DFT results

- a free-standing (-111) film of 6 cation layers cut from monoclinic (P21/c) Hf0.5Zr0.5O2, Hf and Zr in alternate planes, with 2 H2O taken up on each face, doped with 1 Sr for Hf and 1 O vacancy per 44 Å² cell, dopants in the second cation layer at the face with the higher vacuum level before doping: PBEsol on r2SCAN+rVV10 geometries (remark: not checked against measurements; sensitive to the arrangement of H) change in vacuum level difference upon doping (initially higher-E_vac face minus initially lower-E_vac face) -0.57 eV
- unsupported (101) nanosheet comprising 6 cationic layers of t-HfO₂ (P42/nmc), indexed on a 3.6 × 3.6 × 5.2 Å cell, with 2 H2O taken up on each face, doped with 2 Y for Hf and 1 O vacancy per 45 Å² cell, dopants in the outermost cation layer at the face with the lower vacuum level before doping: PBEsol on r2SCAN+rVV10 geometries (remark: not checked against measurements; includes the doped film's leaving its phase; sensitive to the arrangement of H) change in vacuum level difference upon doping (initially higher-E_vac face minus initially lower-E_vac face) 2.90 eV